First-principles data

We ran r2SCAN on Li replacing Ga neighboring N replacing O in β-Ga2O3 (C2/m, monoclinic) (charge +2, at a 3-fold site of O and a 4-fold site of Ga, C1 symmetry, local vibrational mode: the 3rd highest of 3) (remark: may lie within the host's longitudinal optical band) and found that its squared amplitude of the normalised mass-weighted eigenvector on one O atom at a distance of 1.74 Å from the defect Li is 0.69 and its mode kinetic energy fraction on the defect Li is 0.11. When an O atom (bonded to 2 In, 1 Ga and 1 Zn; 2.87 Å from the defect) at an O vacancy with one H 2.3 Å away (charge -1; as H on metal; the missing O was bonded to 2 In and 2 Zn; the metals nearest to the vacant site are Zn at 1.6 Å, In at 1.8 Å, Zn at 1.9 Å, In at 2.3 Å and Ga at 3.4 Å) in a-InGaZnO4 (cooling rate 270 K/ps) is calculated with HSE06 on r2SCAN geometries (remark: such values missed their lab check; a learned potential made the glass; it may ionize in a larger cell; metals trap two of the electrons, and in HSE06 such forms are almost never as stable as charge +1), the ¹⁷O quadrupole coupling C_Q (eQV_zz/h) is -1.69 MHz. When an In atom (bonded to 5 O; 2.76 Å from the defect) at interstitial H (charge -1; as H on metal; nearest metals In at 1.8 Å, Zn at 2.2 Å, In at 2.8 Å, In at 3.2 Å and In at 3.2 Å) in a-InGaZnO (In:Ga:Zn = 10:1:1) is calculated with LAK on r2SCAN geometries (remark: such values missed their lab check, which had only other elements; a learned potential made the glass; usually not the lowest form at this charge; includes a lasting rearrangement of the glass; the sign means little, as η is near 1), the ¹¹⁵In quadrupole coupling C_Q (eQV_zz/h) is 276 MHz. We ran HSE06+D3(BJ) on V_O near the interface of amorphous Al2O3 deposited on monolayer MoS2 (4.4 Å into the amorphous Al2O3 from interface 1, at a site bonded to 3 Al) (remark: one site in one model; includes a wider rearrangement of the stack; not converged with the cell's size; a lower structure may be missing; this method missed its lab check) and found that its effective correlation energy U_eff at charge state +1 is -0.45 eV.